DFT results

We ran r²SCAN+rVV10 on C$_2$H$_2$ adsorbed on the clean NiSi(010) surface, indexed in the Pnma setting with b shortest (molecular adsorption, coverage 0.89 nm⁻²) (remark: the thin slab distorts; the surface is metastable, as it has a lower form) and found that its closest bonding distance of adsorbate C to surface Si is 1.88 angstrom, its largest change in carbon-carbon bond length on adsorption is 0.156 angstrom and its largest change in C-H bond length on adsorption is 0.029 angstrom.
When atomic C adsorbed on Si/Ti-terminated C54-TiSi2(131) (axes a < b < c) is calculated with rev-vdW-DF2 (remark: the surface itself rearranges), the shortest interfacial C–Si bond, adsorbate C to surface Si is 1.80 angstrom and the shortest interfacial C–Ti bond, adsorbate C to surface Ti is 2.15 angstrom.
When CH2 adsorbed on Co/Si-terminated CoSi(100) precovered with 9.4 SiCl per nm² (1.17 nm² cell) is calculated with rev-vdW-DF2 (remark: the layer rearranges into a higher form than its reference, and a lower one may exist), the shortest interfacial C–Si bond, adsorbate C to surface Si is 1.86 angstrom, the shortest interfacial C–Co bond, adsorbate C to surface Co is 2.04 angstrom and the length of the C–H bond in the adsorbed state is 1.09 angstrom.
We ran rev-vdW-DF2 on CH$_3$NCH$_2$ surface species on an MoSi$_2$(112) slab (tetragonal, Si-terminated) and found that its shortest interfacial C–Si bond, adsorbate C to surface Si is 1.93 angstrom, its shortest interfacial N–Si bond, adsorbate N to surface Si is 1.76 angstrom, its longest C–H bond in the adsorbed species is 1.11 angstrom and its longest C–N bond in the adsorbed species is 1.47 angstrom.
We ran rev-vdW-DF2 on CH2C adsorbed on Si-terminated NbSi2(10-12) and found that its shortest interfacial C–Si bond, adsorbate C to surface Si is 1.81 angstrom, its shortest interfacial C–Nb bond, adsorbate C to surface Nb is 2.23 angstrom, its C-C bond length of the adsorbed species is 1.41 angstrom and its length of the C–H bond in the adsorbed state is 1.10 angstrom.
We ran rev-vdW-DF2 on CH$_3$NCH* on Co/Si-terminated CoSi$_2$(110) and found that its shortest interfacial C–Si bond, adsorbate C to surface Si is 1.86 angstrom, its shortest interfacial N–Si bond, adsorbate N to surface Si is 1.86 angstrom, its length of the C–H bond in the adsorbed state is 1.10 angstrom and its longest C–N bond in the adsorbed species is 1.47 angstrom.
We ran rev-vdW-DF2 on surface-bound CH$_3$CH$_2$CH$_2$CH on (210)-oriented TiSi (silicon termination, axial lengths b < c < a) and found that its shortest interfacial C–Si bond, adsorbate C to surface Si is 1.89 angstrom, its shortest interfacial C–Ti bond, adsorbate C to surface Ti is 2.20 angstrom, its shortest interfacial H–Ti bond, adsorbate H to surface Ti is 2.00 angstrom, its maximum C-C bond length within the adsorbate is 1.53 angstrom and its length of the C–H bond in the adsorbed state is 1.16 angstrom.
When adsorbed CH on the Si-terminated (011) facet of IrSi (axes chosen so that b < a < c) is calculated with rev-vdW-DF2, the shortest interfacial C–Si bond, adsorbate C to surface Si is 1.82 angstrom, the shortest interfacial C–Ir bond, adsorbate C to surface Ir is 2.07 angstrom and the length of the C–H bond in the adsorbed state is 1.09 angstrom.
When CHOH adsorbed on Si-terminated PtSi(011) (axes b < a < c) is calculated with rev-vdW-DF2, the shortest interfacial C–Si bond, adsorbate C to surface Si is 1.83 angstrom, the length of the C–H bond in the adsorbed state is 1.10 angstrom, the length of the C–O bond in the adsorbed state is 1.33 angstrom and the length of the O–H bond in the adsorbed state is 0.99 angstrom.
We ran rev-vdW-DF2 on HCO adsorbate on TaSi$_2$(10$\bar{1}$2), Si-terminated and found that its shortest interfacial C–Si bond, adsorbate C to surface Si is 1.92 angstrom, its shortest interfacial C–Ta bond, adsorbate C to surface Ta is 2.30 angstrom, its shortest interfacial O–Si bond, adsorbate O to surface Si is 1.78 angstrom, its shortest interfacial O–Ta bond, adsorbate O to surface Ta is 2.25 angstrom, its length of the C–H bond in the adsorbed state is 1.10 angstrom and its length of the C–O bond in the adsorbed state is 1.52 angstrom.
We ran rev-vdW-DF2 on CH$_2$N surface species on an WSi$_2$(112) slab (tetragonal, Si-terminated) and found that its shortest interfacial C–Si bond, adsorbate C to surface Si is 1.99 angstrom, its shortest interfacial N–Si bond, adsorbate N to surface Si is 1.76 angstrom, its length of the C–H bond in the adsorbed state is 1.10 angstrom and its length of the C–N bond in the adsorbed state is 1.46 angstrom.
We ran rev-vdW-DF2 on CCC adsorbed on Ni-terminated δ-Ni2Si(100) (axes b < a < c) and found that its shortest interfacial C–Si bond, adsorbate C to surface Si is 1.88 angstrom, its shortest interfacial C–Ni bond, adsorbate C to surface Ni is 1.93 angstrom and its maximum C-C bond length within the adsorbate is 1.37 angstrom.
We ran rev-vdW-DF2 on CH3C(CH2)CH3 adsorbed on Si-terminated Mo5Si3(110) and found that its shortest interfacial C–Si bond, adsorbate C to surface Si is 1.92 angstrom and its maximum C-C bond length within the adsorbate is 1.55 angstrom.
We ran rev-vdW-DF2 on SiC adsorbate on NiSi$_2$(111), Si-terminated and found that its shortest interfacial C–Si bond, adsorbate C to surface Si is 1.76 angstrom, its shortest interfacial C–Ni bond, adsorbate C to surface Ni is 2.09 angstrom, its shortest Si_ads–Si_surf distance is 2.56 angstrom, its shortest interfacial Si–Ni bond, adsorbate Si to surface Ni is 2.59 angstrom and its length of the C–Si bond in the adsorbed state is 1.76 angstrom.
When CH3C adsorbed on Ru/Si-terminated CsCl-type RuSi(110) is calculated with rev-vdW-DF2, the shortest interfacial C–Si bond, adsorbate C to surface Si is 1.84 angstrom, the shortest interfacial C–Ru bond, adsorbate C to surface Ru is 2.09 angstrom, the C-C bond length of the adsorbed species is 1.50 angstrom and the length of the C–H bond in the adsorbed state is 1.10 angstrom.
We ran rev-vdW-DF2 on adsorbed C atom on Ti$_5$Si$_3$(0001) with mixed Si–Ti termination (remark: the program warned about an electronic state) and found that its shortest interfacial C–Si bond, adsorbate C to surface Si is 1.93 angstrom and its shortest interfacial C–Ti bond, adsorbate C to surface Ti is 1.97 angstrom.